First-principles data

orthorhombic Tl2HgO2 (space group No. 20) by HSE06 hybrid DFT -> computed energy band gap 2.06 eV
orthorhombic Rb4N5(N3)Br2 (space group No. 38) by HSE06 hybrid DFT -> computed smallest direct gap 4.95 eV
trigonal RbBe2Cl5 (space group No. 157) by DFT (PBE) -> crystal density 2.25 g/cm^3, energy above the convex hull of competing phases 12 meV per atom, atomisation energy per atom 3.55 eV/atom
tetragonal TaBO4 (tantalum borate) (space group No. 88) by G0W0 from r2SCAN (with r2SCAN's spin-orbit coupling added) -> computed G0W0+SOC direct band gap 5.11 eV, computed energy of the minimum direct gap above E_g in G₀W₀ with SO coupling 0.18 eV